{"compound": "CdTe", "space_group": "F-43m", "system": "in compression along [100], other stresses relaxed", "method": "DFT-r2SCAN", "length of the most stretched Cd–Te bond at 22% compressive strain [Å]": 2.841, "length of the most stretched Cd–Te bond at 24% compressive strain [Å]": 2.844, "length of the most stretched Cd–Te bond at 26% compressive strain [Å]": 2.847, "length of the most stretched Cd–Te bond at 28% compressive strain [Å]": 2.851}